| Compound | Symmetry | Case | Method | Result |
|---|---|---|---|---|
| Rh10SnPb | C2/m | -1% uniaxial strain along [100] | r2SCAN | maximum distance from Rh to its first-shell neighbors 2.845 Å; average strain perpendicular to the loading direction 0.369 % |
| RhNb | P2/m, No. 10 | pressurized to 9 GPa | r2SCAN | maximum distance from Rh to its first-shell neighbors 2.870 Å; ΔV/V0 -3.574 % |
| Al3PtRhRu | Amm2, No. 38 | -1.5% (001) biaxial strain | r2SCAN | maximum distance from Rh to its first-shell neighbors 3.038 Å; perpendicular strain ε⊥ along the (001) normal 1.212 % |
| RhO2F6 | P-1, No. 2 | - | rVV10 | maximum distance from Rh to its first-shell neighbors 1.888 Å |
| RhGeO4 | Cmmm, No. 65 | - | r2SCAN | maximum distance from Rh to its first-shell neighbors 1.977 Å |